Simulation summary

Mn12O7F17 (P1, No. 1) by r²SCAN+U shifted to the HSE06 gap -> optical absorption coefficient for vertical transitions at a wavelength of 589 nm 16 per μm
TlPdCl6 (C2/m, No. 12) by r²SCAN+rVV10 shifted to the HSE06 gap -> optical absorption coefficient for vertical transitions at a wavelength of 589 nm 18 per μm
Li3Cr4O8 (R-3m, No. 166) by r²SCAN+U shifted to the HSE06 gap -> optical absorption coefficient for vertical transitions at a wavelength of 589 nm 6.3 per μm
GdV2O4 (C2) by r²SCAN+U shifted to the HSE06 gap -> optical absorption coefficient for vertical transitions at a wavelength of 589 nm 16 per μm
Bi2RuO6 (C2/m, No. 12) by r²SCAN shifted to the HSE06 gap -> optical absorption coefficient for vertical transitions at a wavelength of 589 nm 43 per μm
C2H2Cl2Cu2N3 (Pnna) by r²SCAN+rVV10 shifted to the HSE06 gap -> optical absorption coefficient for vertical transitions at a wavelength of 589 nm 48 per μm
Cs3CuMn2Cl9 (C2/m, No. 12) by r²SCAN+U+rVV10 shifted to the HSE06 gap -> optical absorption coefficient for vertical transitions at a wavelength of 589 nm 19 per μm
C20H10Cl2N2O2 (P-1, No. 2) by r²SCAN+rVV10 shifted to the HSE06 gap -> optical absorption coefficient for vertical transitions at a wavelength of 589 nm 6.6 per μm
BaTaN2 (Cmce) by r²SCAN shifted to the HSE06 gap -> optical absorption coefficient for vertical transitions at a wavelength of 589 nm 22 per μm
K3ScNp2Te6 (C2/m, No. 12) by r²SCAN+rVV10 shifted to the HSE06 gap -> optical absorption coefficient for vertical transitions at a wavelength of 589 nm 13 per μm
V9Sb7O32 (P-1, No. 2) by r²SCAN+U shifted to the HSE06 gap -> optical absorption coefficient for vertical transitions at a wavelength of 589 nm 7.8 per μm
Ca2AgNpO6 (C2/m) by r²SCAN shifted to the HSE06 gap -> optical absorption coefficient for vertical transitions at a wavelength of 589 nm 54 per μm